Calculated properties

Compound, System, Functional, Remark, Result
GaN(0001) under −1.5% lateral strain with an adlayer of hydrogen outside the reaction site, "reaction NH3(g) + CH3* → NH2* + CH4(g) (exchange with a surface group; the molecule's H atom bonds to the surface group's C atom, and the rest of the molecule stays on the surface) at a surface Ga atom, H on three top atoms in four, a neighbouring Ga bears H, 1.02 nm² cell", r2SCAN+rVV10, not checked against measurements; includes a rearrangement after desorption, ΔE_des of the gaseous product -0.14 eV
a bilayer of BiTeI (Te-Bi-I from the bottom) midway between AbC AbC and AbC BcA stacking, "sites lettered from the bottom, anions in capitals", rev-vdW-DF2, not checked against measurements; sensitive to the choice of valence shells, stacking energy relative to AbC AbC 26.89 meV per unit cell; distance from the top atomic plane of the lower layer to the bottom atomic plane of the upper layer 3.358 Å